Compound, Symmetry, Method, Result
C5H9Br4FeN2, P2_1, r2SCAN+rVV10, number of 2p electrons per nitrogen atom in filled states 2.9; centre of gravity of the occupied N 2p states with respect to the top of the valence band -5.70 eV; number of 1s electrons per hydrogen atom in filled states 0.6; centre of gravity of the occupied H 1s states with respect to the top of the valence band -5.55 eV; number of 3d electrons per iron atom in filled states 6.1; centre of gravity of the occupied Fe 3d states with respect to the top of the valence band -3.59 eV
C10H4O4Pb, P-1, r2SCAN+rVV10, number of 6s electrons per lead atom in filled states 1.9; centre of gravity of the occupied Pb 6s states with respect to the top of the valence band -5.31 eV; number of 6p electrons per lead atom in filled states 0.9; centre of gravity of the occupied Pb 6p states with respect to the top of the valence band -3.24 eV; number of 1s electrons per hydrogen atom in filled states 0.7; centre of gravity of the occupied H 1s states with respect to the top of the valence band -6.17 eV
FeTa4Si3, I4/mcm, r2SCAN meta-GGA, number of 5d electrons per tantalum atom in filled states 4.2; barycentre of the filled part of the Ta 5d band referenced to the Fermi energy -2.79 eV; number of 3d electrons per iron atom in filled states 6.8; barycentre of the filled part of the Fe 3d band referenced to the Fermi energy -2.88 eV; number of 3p electrons per silicon atom in filled states 3.0; barycentre of the filled part of the Si 3p band referenced to the Fermi energy -4.23 eV
Ca3Cu4Zn4, I-43m, r2SCAN meta-GGA, number of 3d electrons per copper atom in filled states 9.8; barycentre of the filled part of the Cu 3d band referenced to the Fermi energy -3.22 eV; number of 3d electrons per zinc atom in filled states 10; barycentre of the filled part of the Zn 3d band referenced to the Fermi energy -7.37 eV
Bi2CuNi, P-3m1, r2SCAN meta-GGA, number of 6p electrons per bismuth atom in filled states 3.4; barycentre of the filled part of the Bi 6p band referenced to the Fermi energy -3.36 eV
Ru4CrTi5, P4/mmm, r2SCAN meta-GGA, number of 3d electrons per titanium atom in filled states 2.8; barycentre of the filled part of the Ti 3d band referenced to the Fermi energy -2.33 eV; number of 3d electrons per chromium atom in filled states 5.1; barycentre of the filled part of the Cr 3d band referenced to the Fermi energy -1.61 eV; number of 4d electrons per ruthenium atom in filled states 7.4; barycentre of the filled part of the Ru 4d band referenced to the Fermi energy -2.87 eV
Ga4MnZnS8, C2, r2SCAN meta-GGA, number of 3d electrons per zinc atom in filled states 10; centre of gravity of the occupied Zn 3d states with respect to the top of the valence band -6.26 eV; number of 3d electrons per manganese atom in filled states 5.3; centre of gravity of the occupied Mn 3d states with respect to the top of the valence band -2.23 eV; number of 4s electrons per gallium atom in filled states 1.0; centre of gravity of the occupied Ga 4s states with respect to the top of the valence band -7.68 eV
PbNi2F6, P-31m, r2SCAN+U, number of 2p electrons per fluorine atom in filled states 5.7; centre of gravity of the occupied F 2p states with respect to the top of the valence band -3.43 eV
HfSc2Ba3O9, P-3m1, r2SCAN meta-GGA, number of 2p electrons per oxygen atom in filled states 5.0; barycentre of the filled part of the O 2p band referenced to the Fermi energy -1.55 eV
IrAg2LaO6, P2_1/c, r2SCAN meta-GGA, number of 4d electrons per silver atom in filled states 9.7; barycentre of the filled part of the Ag 4d band referenced to the Fermi energy -2.58 eV; number of 5d electrons per lanthanum atom in filled states 1.2; barycentre of the filled part of the La 5d band referenced to the Fermi energy -3.66 eV; number of 4f electrons per lanthanum atom in filled states 0.2; barycentre of the filled part of the La 4f band referenced to the Fermi energy -2.50 eV
GaCa5Ge2, I4/mcm, r2SCAN meta-GGA, number of 4s electrons per gallium atom in filled states 1.7; barycentre of the filled part of the Ga 4s band referenced to the Fermi energy -5.63 eV; number of 4p electrons per gallium atom in filled states 3.4; barycentre of the filled part of the Ga 4p band referenced to the Fermi energy -0.88 eV; number of 4s electrons per germanium atom in filled states 1.6; barycentre of the filled part of the Ge 4s band referenced to the Fermi energy -7.93 eV
La2AsTe, P4/mmm, r2SCAN+rVV10, number of 5d electrons per lanthanum atom in filled states 2.1; number of 4f electrons per lanthanum atom in filled states 0.2; barycentre of the filled part of the La 4f band referenced to the Fermi energy -2.11 eV; number of 4s electrons per arsenic atom in filled states 1.5; barycentre of the filled part of the As 4s band referenced to the Fermi energy -10.41 eV; number of 4p electrons per arsenic atom in filled states 3.9